| crystal | system | functional | boron–chlorine distance for the bond that the reaction forms [Å] | MBO(B–Cl) for the bond formed during the reaction |
|---|---|---|---|---|
| the reactant complex of the gas-phase ligand exchange RhH2Cl + BH3 → RhH3 + BH2Cl | singlet | ωB97X-D3(BJ) | 4.09 | 0.05 |